Computed values

compound, case, functional, remark, result
(2×1)-reconstructed Si(100) surface with each dimer capped by one NH₂ and one H and all NH₂ on the same side of the row, "band of the rock of NH2 bonded to Si (2 modes per cell) at the reacting site after the step N-H* + SiMe3(NMe2) → N-SiMe3* + HNMe2, 1.2 nm² surface cell", PBEsol, "not checked against measurements; the product may have lower forms; rough, from few k-points", "I_IR per cell (in-plane, x + y) 100 km/mol"
Co at the Rh Σ3 (112)[11̄0] symmetric tilt GB (fcc), A = 0.71 nm² per solute, r2SCAN, not checked against measurements, "solute segregation energy at the as-cleaved fracture surface, no redistribution to more stable sites, relative to a substitutional site in bulk Rh (negative means attraction to the surface) -0.23 eV"